orthorhombic FrLiZnTeSe (C222_1) by DFT-PBEsol => static permittivity 10.8